First-principles data

compound, symmetry, system, theory, result
HfTa2Sb, P42/mmc, (001) surface, r2SCAN+rVV10, surface energy per unit area 2.09 J m-2
AgMoOF5, "P-1, #2", -, HSE06 hybrid DFT, computed direct band gap 2.83 eV
Ba2Ge, "Fm-3m, #225", temperature: 300, Boltzmann equation in r2SCAN, "r2SCAN direction-averaged lattice thermal conductivity κL at 300 K 2.23 W/(m K); κ_lat along the lowest-conductivity axis (T = 300 K, BTE, r²SCAN) 2.23 W/(m K); lattice thermal conductivity anisotropy ratio κ_max/κ_min at 300 K (BTE, r2SCAN) 1.00; r2SCAN BTE mode-averaged phonon linewidth normalized by frequency at 300 K 4.37 %; coherence fraction κC/(κP + κC) at 300 K from r2SCAN BTE calculations 4.15 %"
TiSiTe, "I4/mmm, #139", -, "Ziman's formula (on r2SCAN's electron-phonon coupling, with PBEsol's spin-orbit correction)", (1/ρ)(dρ/dT) of the phonon-limited resistivity at 300 K in r2SCAN with any SOC correction 0.394 % per K
BiInP2S6, R3, -, r2SCAN meta-GGA, net spin moment 0.00 μB per atom
Cs5RbIn2Bi2As2, "C2/m, #12", -, r2SCAN+rVV10, bulk modulus 10 GPa
AlSiCN, "P3m1, #156", carriers: electrons, "PBEsol, with HSE06's band energies", "relative contribution of acoustic phonons to the resistivity for conduction electrons, to the nearest 5 per cent 40 %; electron density-of-states effective mass (HSE06) 0.76 m_e"
PbSb2Te4, "R-3m, #166", -, r2SCAN+rVV10, crystal density 6.87 g cm⁻³; energy above the convex hull of competing phases 7 meV atom⁻¹; cohesive energy of the solid 2.90 eV atom⁻¹
VWTc2, "Fm-3m, #225", (221) slab, r2SCAN meta-GGA, work function 4.27 eV
LiMg3SnB4H, "P3m1, #156", -, r2SCAN meta-GGA, energy above the convex hull of competing phases 108 meV atom⁻¹
LiAl3SnSb2, Imm2, -, a fit to the RPA's screening (on r2SCAN's bands), range-separation parameter μ 1.12 Å⁻¹
LuHf2Be2Ge2, "Immm, #71", spin-orbit: if heavy, "the Boltzmann equation for a metal (r2SCAN, scaled by Ziman's formula, with PBEsol's spin-orbit correction)", phonon contribution to the resistivity at 77 K from Ziman's formula with the r2SCAN functional and any spin-orbit coupling (SOC) correction 3.47 micro-ohm cm